Simulation summary

Compound; Symmetry; Method; Remark; min. optical phonon freq. at Γ (imag. as negative) [cm-1]
monoclinic ZrHf4S10; C2/m; MACE-MPA-0+D3(BJ) (machine-learned potential); -; 40.09
tetragonal NiCoMn2; P4/mmm; DFT (PBEsol); -; 195.6
orthorhombic TaHfSi; Fmmm; DFT (PBE); -; 106.8
monoclinic Fe4ZrBaP4; C2/m; DFT (PBE); -; 55.07
orthorhombic Zn4HgSe4Te; Imm2; SevenNet-l3i5 (machine-learned potential); -; 28.18
orthorhombic In2SeS; Pmn21; PET-OMat-S (machine-learned potential); doubtful: it relaxed to a cell whose proportions differ from the given one's by over 8%; 36.04
monoclinic Ni4CoSi10; C2/m; MACE-MPA-0 (machine-learned potential); -; 96.75
monoclinic CuAgCo2; Cm; SevenNet-0 (machine-learned potential); doubtful: it relaxed to a cell whose proportions differ from the given one's by over 8%; 83.64
monoclinic Sn2GeSeTe2; P21/m; SevenNet-0 (machine-learned potential); -; -44.66
orthorhombic In3PAsSb; Imm2; DFT (PBEsol); -; 38.57
MnBi2Se2Te2; R-3m; DFT-LDA; -; 36.05
ZnTlGaO4; R3m; DFT (PBEsol); -; 72.29
hexagonal NbHfN2; P-6m2; PET-OMAD-S (machine-learned potential); -; 136.6
Sc4InN5; I4/mmm; DFT (PBE); -; 110.1
orthorhombic Ga4InAs5; Imm2; SevenNet-l3i5 (machine-learned potential); -; 54.85
Cd2AsCl; R3m; DFT (PBEsol); -; 28.11
monoclinic Ni6Pt; C2/m; PET-OMat-S (machine-learned potential); -; 104.9
Sr2PtAgAs2; P-6m2; DFT (PBEsol); -; 57.17
Sc2TiSiO7; Cm; SevenNet-0+D3(BJ) (machine-learned potential); -; 126.2
monoclinic Al2GaAs2Sb; Cm; DFT (PBE); -; 69.63
monoclinic In4TeSe2S; Pm; PET-OMat-S+D3(BJ) (machine-learned potential); -; 34.14
orthorhombic MoW2Si6; C222; MACE-MPA-0 (machine-learned potential); -; 126.7
hexagonal MoTaN2; P63/mmc; DFT (PBE); -; 108.1
hexagonal AgCo; P-6m2; RPBE; -; 88.48